DFT results

## tetragonal ThGeTe in P4/nmm
r²SCAN+rVV10 results
formation energy: -1.11 eV/atom

## tetragonal Cd<sub>3</sub>CrSe<sub>4</sub> (cadmium chromium selenide) in P-42m
r2SCAN meta-GGA results
formation energy: -0.66 eV/atom